Calculated properties

Task: estimate the HSE06 on r2SCAN geometries result for an O atom (bonded to 2 In and 2 Zn at 1.96 to 2.30 Å) in non-crystalline In–Ga–Zn oxide with [In]:[Ga]:[Zn] = 5:1:6 (defect-free, quenched sample 6) (remark: such values missed their lab check; a learned potential made the glass).
Answer: C_Q(¹⁷O) -3.61 MHz

Q: What does HSE06 on r2SCAN geometries give for an O atom (bonded to 1 Ga and 3 Zn; 3.87 Å from the defect) at interstitial H (charge +1; as a hydroxyl; nearest metals Ga at 2.4 Å, Zn at 2.7 Å, Ga at 2.8 Å, Zn at 2.8 Å and Ga at 3.4 Å) in non-crystalline Ga-Zn oxide of metal composition Ga:Zn = 1:1 (remark: such values missed their lab check; a learned potential made the glass)?
A: The C_Q(¹⁷O) is -2.95 MHz.

Q: What does HSE06 on r2SCAN geometries give for an O atom (bonded to 4 Zn; 3.93 Å from the defect) at interstitial H (charge -1; as a hydroxyl; nearest metals Zn at 2.4 Å, Zn at 2.4 Å, Zn at 2.4 Å, Zn at 2.6 Å and Zn at 2.7 Å) in non-crystalline In-Zn oxide of metal composition In:Zn = 1:5 (remark: such values missed their lab check; a learned potential made the glass; metals trap two of the electrons, and in HSE06 such forms are almost never as stable as charge +1; includes a lasting rearrangement of the glass; the sign means little, as η is near 1)?
A: The C_Q(¹⁷O) is -1.55 MHz.

Q: What does DFT-r2SCAN give for an O atom (bonded to 1 In and 2 Ga; to 1 In, 2 Ga and 1 Zn without the defect; 2.00 Å from the defect) at an O vacancy (charge 0; the missing O was bonded to 2 Ga and 2 Zn; nearest metals Ga at 1.3 Å, Zn at 1.8 Å, Zn at 2.0 Å, Ga at 2.4 Å and Ga at 3.2 Å) in amorphous In-Ga-Zn oxide (In:Ga:Zn = 1:2:1) (remark: such values missed their lab check; a learned potential made the glass; includes a lasting rearrangement of the glass)?
A: The C_Q(¹⁷O) is 5.37 MHz and the quadrupole asymmetry parameter η is 0.50.

Q: What does HSE06 on r2SCAN geometries give for an O atom (bonded to 3 In and 1 Zn at 2.03 to 2.34 Å) in non-crystalline In–Ga–Zn oxide with [In]:[Ga]:[Zn] = 1:3:6 (defect-free, quenched sample 7) (remark: such values missed their lab check; a learned potential made the glass)?
A: The C_Q(¹⁷O) is 4.59 MHz.

Q: What does HSE06 on r2SCAN geometries give for an O atom (bonded to 1 In, 1 Ga and 2 Zn; 3.08 Å from the defect) at an O vacancy with one H 3.7 Å away (charge -1; as H on metal; the missing O was bonded to 4 In; the metals nearest to the vacant site are Ga at 1.7 Å, In at 1.7 Å, In at 1.8 Å, In at 3.2 Å and Zn at 3.6 Å) in non-crystalline In–Ga–Zn oxide with [In]:[Ga]:[Zn] = 4:1:1 (remark: such values missed their lab check; a learned potential made the glass; it may ionize in a larger cell; metals trap two of the electrons, and in HSE06 such forms are almost never as stable as charge +1)?
A: The C_Q(¹⁷O) is 2.98 MHz.

Q: What does DFT-r2SCAN give for an O atom (bonded to 3 Ga at 1.84 to 2.13 Å) in am-Ga<sub>2</sub>O<sub>3</sub> (defect-free, quenched sample 5) (remark: such values missed their lab check; a learned potential made the glass)?
A: The C_Q(¹⁷O) is 6.43 MHz and the quadrupole asymmetry parameter η is 0.10.

Q: What does DFT-r2SCAN give for an O atom (bonded to 1 In, 1 Ga and 1 Zn at 1.91 to 2.22 Å) in amorphous In-Ga-Zn oxide (In:Ga:Zn = 3:2:1) (defect-free, quenched sample 6) (remark: such values missed their lab check; a learned potential made the glass)?
A: The C_Q(¹⁷O) is 3.99 MHz and the quadrupole asymmetry parameter η is 0.42.

Task: estimate the DFT-r2SCAN result for an O atom (bonded to 3 In and 1 Zn; 2.17 Å from the defect) at interstitial H (charge +1; as a hydroxyl; nearest metals Zn at 2.4 Å, Zn at 2.5 Å, In at 2.7 Å, In at 2.7 Å and Zn at 3.0 Å) in non-crystalline In-Zn oxide of metal composition In:Zn = 1:2 (remark: such values missed their lab check; a learned potential made the glass).
Answer: C_Q(¹⁷O) 1.92 MHz and quadrupole asymmetry parameter η 0.84

Task: estimate the HSE06 on r2SCAN geometries result for an O atom (bonded to 2 Ga and 1 Zn; 3.45 Å from the defect) at an O vacancy (charge +2; the missing O was bonded to 1 Ga and 3 Zn; nearest metals Zn at 2.3 Å, Zn at 2.4 Å, Zn at 2.7 Å, Ga at 3.0 Å and Ga at 3.5 Å) in amorphous Ga-Zn oxide (Ga:Zn = 1:2) (remark: such values missed their lab check; a learned potential made the glass).
Answer: C_Q(¹⁷O) 5.86 MHz

Task: estimate the HSE06 on r2SCAN geometries result for an O atom (bonded to 2 In, 1 Ga and 1 Zn at 1.94 to 2.17 Å) in non-crystalline In–Ga–Zn oxide with [In]:[Ga]:[Zn] = 1:4:1 (defect-free, quenched sample 4) (remark: such values missed their lab check; a learned potential made the glass).
Answer: C_Q(¹⁷O) -3.02 MHz

Q: What does HSE06 on r2SCAN geometries give for an O atom (bonded to 2 In and 2 Ga; 2.51 Å from the defect) at an O vacancy holding one H (charge +1; as H on metal; the missing O was bonded to 2 In and 2 Ga; nearest metals In at 1.9 Å, Ga at 2.0 Å, In at 2.1 Å, Ga at 2.9 Å and Ga at 3.6 Å) in non-crystalline In-Ga oxide of metal composition In:Ga = 2:1 (remark: such values missed their lab check; a learned potential made the glass; includes a lasting rearrangement of the glass)?
A: The C_Q(¹⁷O) is 1.08 MHz.

Q: What does LAK on r2SCAN geometries give for an O atom (bonded to 2 Ga and 1 Zn; to 2 Ga without the defect; 3.54 Å from the defect) at an O vacancy (charge +2; the missing O was bonded to 2 Ga and 1 Zn; nearest metals Ga at 1.9 Å, Ga at 2.2 Å, Zn at 2.5 Å, Ga at 3.4 Å and Ga at 3.5 Å) in amorphous Ga-Zn oxide (Ga:Zn = 2:1) (remark: such values missed their lab check; a learned potential made the glass)?
A: The C_Q(¹⁷O) is 5.27 MHz.

Task: estimate the HSE06 on r2SCAN geometries result for an O atom (bonded to 1 In and 2 Ga at 1.84 to 2.25 Å) in non-crystalline In-Ga oxide of metal composition In:Ga = 1:5 (defect-free, quenched sample 5) (remark: such values missed their lab check; a learned potential made the glass).
Answer: C_Q(¹⁷O) 5.93 MHz

Q: What does HSE06 on r2SCAN geometries give for an O atom (bonded to 2 In and 2 Zn; 2.76 Å from the defect) at an O vacancy holding two H (charge +2; as one H on metal and a hydroxyl; the missing O was bonded to 1 In and 3 Zn; nearest metals In at 1.9 Å, Zn at 2.2 Å, Zn at 2.2 Å, Zn at 2.3 Å and In at 3.3 Å) in non-crystalline In-Zn oxide of metal composition In:Zn = 1:3 (remark: such values missed their lab check; a learned potential made the glass)?
A: The C_Q(¹⁷O) is -2.56 MHz.

Q: What does HSE06 on r2SCAN geometries give for an O atom (bonded to 2 Ga; 3.14 Å from the defect) at an O vacancy holding one H (charge +1; as H on metal; the missing O was bonded to 1 In and 2 Zn; nearest metals Zn at 1.9 Å, Zn at 1.9 Å, In at 2.8 Å, Ga at 3.2 Å and Ga at 3.4 Å) in non-crystalline In–Ga–Zn oxide with [In]:[Ga]:[Zn] = 1:1:2 (remark: such values missed their lab check; a learned potential made the glass; the sign means little, as η is near 1)?
A: The C_Q(¹⁷O) is 4.81 MHz.